ωB97M-V//ωB97X-D3(BJ) run on gas-phase EI fragmentation B(OH) + e⁻ → [OH]⁺ + B + 2e⁻ (remark: not checked against measurements) finished: minimum energy thermochemically required for the reaction at 0 K = 19.82 eV
HSE06 on r2SCAN geometries (VASP) run on GaP (space group F-43m, no. 216), Si substituting for Ga at the (111) coherent twin boundary, rotation-type twin, total supercell charge +1 (remark: not checked against measurements; uncertain by about 0.005 eV from the potential step across the fault) finished: dopant segregation energy at the site closest to the fault plane, taken from the side of the polar fault with the lower dopant energy, negative values meaning segregation is favored = 0.017 eV, dopant segregation energy at the most favorable site near the fault, taken from the side of the polar fault with the lower dopant energy, negative values meaning segregation is favored = -0.012 eV
PBE0-D3(BJ)/SMD//B3LYP-D4 run on water-induced Si–F bond rupture facilitated by H3PO4 in Si(OSiH3)3–F (a cluster mimicking fluorinated SiO2) under aqueous conditions, 3 additional explicit water molecules, 1 M etchant, associative mechanism (remark: this method missed its lab check; the change with temperature is unreliable) finished: log10 of the reaction rate per bond in 1/s from the Eyring equation at 80 °C with 1 M etchant = 0.4, log10 of the reaction rate per bond in 1/s from the Eyring equation at 160 °C with 1 M etchant = 0.6
r2SCAN meta-GGA run on amorphous InGaZnO_x (In/Ga/Zn molar ratio 1/1/2), Ga atom (bonded to 5 O; 2.50 Å from the defect) at an O vacancy (charge 0; the missing O was bonded to 1 In, 1 Ga and 2 Zn; nearest metals Zn at 1.6 Å, In at 1.9 Å, Zn at 2.3 Å, Ga at 2.5 Å and Zn at 3.2 Å) (remark: not checked against measurements; a learned potential made the glass; it may ionize in a larger cell; includes a lasting rearrangement of the glass; with the core hole its sign may differ) finished: initial-state ΔBE(Ga 1s) vs. the Ga mean in the defect-free film = -0.09 eV, Ga 1s binding energy shift in the initial-state approximation, relative to the same atom without the defect = 0.27 eV
vdW-DF2 run on SiMe4 adsorbed on bare Ru(0001), associative (non-dissociative) adsorption at 0.99 nm⁻² (remark: the same calculation in r2SCAN+rVV10 missed its lab check) finished: E_ads (negative for stable adsorption) = -0.38 eV
RPBE//r2SCAN+rVV10 run on α-Al2O3(0001) slab with a fluorinated surface holding 15.3 F per nm², reaction Al* + 3 F* + NMe3(g) → Al vacancy + AlF3(NMe3)(g) at a top Al atom (originally bonded to 3 O and 3 F), surface area of 1.37 nm² per cell (remark: not checked against measurements) finished: overall reaction energy per atom removed = 0.94 eV
r2SCAN+rVV10 run on C adatom on Mo(110) finished: nearest-neighbour distance to Mo at the saddle point for the most facile hop = 1.92 Å, z_TS − z_top(clean) for the lowest-barrier hop = 1.28 Å, Bader charge at the transition state for the most favourable hop = -1.06 e, size of the adatom's Hirshfeld spin moment at the activated state of the easiest hop = 0.00 Bohr magnetons
HSE06 on r2SCAN geometries run on amorphous InGaZnO_x (In/Ga/Zn molar ratio 3/1/1), O atom (bonded to 1 In and 2 Ga; to 2 In and 1 Ga without the defect; 2.46 Å from the defect) at interstitial H (charge -1; as H on metal; nearest metals In at 1.8 Å, In at 2.2 Å, Ga at 2.9 Å, In at 3.0 Å and Zn at 3.7 Å) (remark: such values missed their lab check; a learned potential made the glass; usually not the lowest form at this charge; includes a lasting rearrangement of the glass) finished: ¹⁷O QCC (C_Q) = 5.28 MHz